Q: What does hybrid DFT (HSE06) give for CrBaF4 in No. 148?
A: The E_g (HSE06) is 3.75 eV.

Q: What does hybrid DFT (HSE06) give for Mo2Fe4O13 in No. 149?
A: The E_g (HSE06) is 1.53 eV.

Q: What does hybrid DFT (HSE06) give for CrGa3Te5 in No. 156?
A: The E_g (HSE06) is 0.44 eV.

Q: What does hybrid DFT (HSE06) give for RuRbBrF5 in No. 11?
A: The E_g (HSE06) is 1.16 eV.